DFT results

Compound  Space group  Method  Result
Ba3Nb2S7  I4/mmm  r²SCAN+rVV10  Ba 5p orbital occupancy per atom 6.0; normalized first moment of the occupied Ba 5p projected density of states about E_F -13.37 eV; Nb 4d orbital occupancy per atom 4.1; S 3p orbital occupancy per atom 4.9; normalized first moment of the occupied S 3p projected density of states about E_F -3.39 eV
LaZnCl5  C2/c  r²SCAN+rVV10  La 5d orbital occupancy per atom 1.5; La 4f orbital occupancy per atom 0.2; mean energy of the filled lanthanum 4f states measured from the valence band edge -0.73 eV; Zn 3d orbital occupancy per atom 10; mean energy of the filled zinc 3d states measured from the valence band edge -4.67 eV; Cl 3p orbital occupancy per atom 5.5
KTi2Br7  P21/m  r²SCAN+U+rVV10  K 3p orbital occupancy per atom 6.0; mean energy of the filled potassium 3p states measured from the valence band edge -13.28 eV; Ti 3d orbital occupancy per atom 2.5; mean energy of the filled titanium 3d states measured from the valence band edge -1.93 eV; Br 4p orbital occupancy per atom 5.4; mean energy of the filled bromine 4p states measured from the valence band edge -2.41 eV
LaNi2RuGa4  R-3m  DFT-r2SCAN  La 5d orbital occupancy per atom 2.1; normalized first moment of the occupied La 5d projected density of states about E_F -1.98 eV; La 4f orbital occupancy per atom 0.1; normalized first moment of the occupied La 4f projected density of states about E_F -1.30 eV; Ni 3d orbital occupancy per atom 8.9; normalized first moment of the occupied Ni 3d projected density of states about E_F -1.98 eV